Task: estimate the SCAN result for Hf2WMo3N6 in P3m1 (-2.25% biaxial strain in the (0001) plane, other dimensions held).
Answer: electronic density of states near the Fermi level (within about 0.4 eV) 0.317 states/eV per atom

Task: estimate the PBE result for roaldite (Fe<sub>4</sub>N) (no spin).
Answer: electronic density of states near the Fermi level (within about 0.4 eV) 2.112 states/eV per atom and energy relative to the ferromagnetically initialized state 369.8 meV per Fe atom

Q: What does PBE give for the tantalum niobium carbide Ta<sub>4</sub>Nb<sub>3</sub>C<sub>7</sub> in R-3m (-1.5% biaxial strain in the (0001) plane)?
A: The electronic density of states near the Fermi level (within about 0.4 eV) is 0.326 states/eV per atom.

Task: estimate the PBE result for the zinc manganese selenide ZnMn<sub>2</sub>Se<sub>4</sub> in Fd-3m (-1.5% biaxial strain in the (001) plane).
Answer: electronic density of states near the Fermi level (within about 0.4 eV) 0.442 states/eV per atom, spin polarisation of the electronic states near the Fermi level 47.34 % and largest local magnetic moment (spin contribution) 3.968 μ_B